Computed values

NbP<sub>2</sub>S<sub>6</sub> (P1) by r2SCAN+rVV10 → elastic constant C<sub>11</sub> 76.9 GPa, elastic constant C<sub>12</sub> 24.3 GPa, elastic constant C<sub>13</sub> 2.3 GPa, elastic constant C<sub>22</sub> 78.8 GPa, elastic constant C<sub>23</sub> 3.9 GPa, elastic constant C<sub>33</sub> 30.0 GPa
SrInAlGe<sub>2</sub> (P3m1) by r2SCAN meta-GGA → ħω_p 1.25 eV, rms band velocity at the Fermi level 4.69 ×10⁵ m/s, interconnect figure of merit ρλ 169 ×10⁻¹⁶ Ω m², ħω_p,min 0.82 eV, highest plasma frequency ω<sub>p</sub> in any direction 1.42 eV, figure of merit ρλ along the optimal transport axis 141 ×10⁻¹⁶ Ω m²
K<sub>5</sub>V<sub>3</sub>F<sub>14</sub> (Cccm) by r2SCAN+U shifted to the HSE06 gap → RI at 589 nm (along a) 1.47, refractive index along the b axis at 589 nm 1.47, refractive index along the c axis at 589 nm 1.48
C15 LaPt<sub>2</sub> by r2SCAN meta-GGA → interband imaginary permittivity ε″ at 0.5 eV 75, interband imaginary permittivity ε″ at 0.75 eV 55, interband imaginary permittivity ε″ at 1 eV 50, interband imaginary permittivity ε″ at 1.25 eV 29, interband imaginary permittivity ε″ at 1.5 eV 28, interband imaginary permittivity ε″ at 2 eV 23
Pt<sub>3</sub>CuZn (C2/c) by r2SCAN meta-GGA → DOS at the Fermi level (SOC included) 0.47 per eV per atom, binding energy per atom relative to free atoms (SOC included) 4.45 eV per atom
C8H7KO2Se (P21/c) by HSE06 hybrid DFT → theoretical direct band gap 3.91 eV, theoretical band gap including spin-orbit coupling 3.87 eV
SrMg<sub>2</sub>ZnIn<sub>4</sub> (R-3m) by r2SCAN meta-GGA → real part of the dielectric function at 633 nm -20, optical dielectric constant (imaginary part, 633 nm) 25
YTcO<sub>4</sub>Br (C2/m) by r2SCAN meta-GGA → nearest-neighbour bond length d(Tc–O) 1.72 Å, nearest-neighbour bond length d(Y–O) 2.28 Å, nearest-neighbour bond length d(Y–Br) 2.87 Å
Ba<sub>2</sub>Ag<sub>3</sub>Ga (Imm2) by r2SCAN meta-GGA → B 35.1 GPa
Ag<sub>6</sub>InCl<sub>12</sub> (R-3) by r2SCAN+rVV10 → ħω_p 1.28 eV, rms band velocity at the Fermi level 2.18 ×10⁵ m/s, interconnect figure of merit ρλ 67.9 ×10⁻¹⁶ Ω m², ħω_p,min 0.14 eV, highest plasma frequency ω<sub>p</sub> in any direction 1.56 eV, figure of merit ρλ along the optimal transport axis 45.5 ×10⁻¹⁶ Ω m²
ThO2 (Fm-3m) by r2SCAN meta-GGA → bulk modulus B<sub>0</sub> 200 GPa [lab value: bulk modulus 195.3 GPa]
CaPt2AuO6 (Cmmm) by r2SCAN meta-GGA → bulk modulus B<sub>0</sub> 192 GPa
Na<sub>2</sub>AgUCl<sub>8</sub> (P2/m) by r2SCAN+U → avg. Bader vol. (Na) 10.0 Å3, avg. Bader vol. (Ag) 23.0 Å3, avg. Bader vol. (U) 17.4 Å3, avg. Bader vol. (Cl) 34.3 Å3
LaCu<sub>3</sub>Ni<sub>4</sub>O<sub>12</sub> (Im-3) by r2SCAN+U → spectral position of the reflectivity minimum 400 nm, dip reflectivity R<sub>dip</sub> 23 %
C6H12K2MnN8O16 (P-1) by r2SCAN+U+rVV10 → net spin moment 0.11 μ_B/atom
pyrite-type magnesium fluoride by r2SCAN meta-GGA → shear modulus 63.1 GPa, Young's modulus 160 GPa, Poisson ratio 0.27, crystal density 3.44 g/cm^3, B 116 GPa, universal elastic anisotropy index 0.01 [lab value: bulk modulus 123 GPa (PdF2 type); MgF2 (P42/mnm): Poisson's ratio 0.269, density 3.148 g/cm³ (theoretical density); MgF2 (rutile, P42/mnm): shear modulus 54.31 GPa (single crystal, 298 K, Hill average from single-crystal constants, ultrasonic pulse); MgF2 (tetragonal, P42/mnm): Young's modulus 138.5 GPa]